Calculated properties

β-Si3N4(0001) surface with 6.0 NH2 and 6.0 NH groups per nm², V atom (in Cl2OV; bonded to O and 2 Cl, and to N of the surface) of the adsorbed product of the step N-H* + VOCl3 → N-VOCl2* + HCl, coverage 0.67 per nm²
functional: r2SCAN ΔSCF on r2SCAN+rVV10 geometries
remark: its lab check passed, but had no case like this; its calibration, in a metal, may not carry over; the product may have lower forms; less sure, as electrons probably drifted into a level that the hole pulls down; less sure for a transition metal in a compound
V 2p3/2 BE (vs. E_vac of the adsorbate-free surface, one-point calibration to experiment): 520.26 eV

surface-hydroxylated (0001) α-Al2O3 (areal density of bridging OH = 15.3 nm⁻²), V atom (in C6H14O3V; bonded to 3 O, and to O of the surface) of the adsorbed product of the step O-H* + VO(OiPr)3 → O-VO(OiPr)2* + iPrOH, coverage 0.73 per nm²
functional: HSE06 ΔSCF on r2SCAN+rVV10 geometries
remark: its lab check passed, but had no case like this; its calibration, in a metal, may not carry over; the product may have lower forms; less sure, as electrons probably drifted into a level that the hole pulls down; less sure for a transition metal in a compound
V 2p3/2 BE (vs. E_vac of the adsorbate-free surface, one-point calibration to experiment): 521.48 eV

α-cristobalite SiO2(101) slab with single (Q3) silanols at a coverage of 4.9 nm⁻², V atom (in Cl3HOV; bonded to O and 3 Cl, and to O of the surface) of the adsorbed product of the step O-H* + VOCl3 → O-VCl3(OH)*, coverage 0.61 per nm²
functional: r2SCAN ΔSCF on r2SCAN+rVV10 geometries
remark: its lab check passed, but had no case like this; its calibration, in a metal, may not carry over; the product may have lower forms; less sure, as electrons probably drifted into a level that the hole pulls down; less sure for a transition metal in a compound
V 2p3/2 BE (vs. E_vac of the adsorbate-free surface, one-point calibration to experiment): 523.92 eV

HfO2(-111) (monoclinic, hydroxylated, 2.3 terminal OH nm⁻² + 2.3 bridging OH nm⁻²), V atom (in C6H14O3V; bonded to 3 O, and to 2 O of the surface) of the adsorbed product of the step O-H* + VO(OiPr)3 → O-VO(OiPr)2* + iPrOH, coverage 0.76 per nm²
functional: HSE06 ΔSCF on r2SCAN+rVV10 geometries
remark: its lab check passed, but had no case like this; its calibration, in a metal, may not carry over; the product may have lower forms; less sure, as electrons probably drifted into a level that the hole pulls down; less sure for a transition metal in a compound
V 2p3/2 BE (vs. E_vac of the adsorbate-free surface, one-point calibration to experiment): 522.25 eV